| Compound | Case | Method | Remark | Shortest Mo–Mo bond length [angstrom] | Longest Mo-Mo bond distance [angstrom] | Molybdenum–fluorine bond distance to the adsorbate [angstrom] |
|---|---|---|---|---|---|---|
| pristine molybdenum (110) substrate | surface Mo atom (bonded to 10 Mo, and to F of the adsorbate; level with the adsorbate-free surface's top heavy atom; one of 7 alike) beside reacted SF6 (split into S (on Mo) and 6 × F (on Mo)), coverage 0.89 per nm² | r2SCAN+rVV10 | other products may be lower | 2.51 | 3.22 | 2.11 |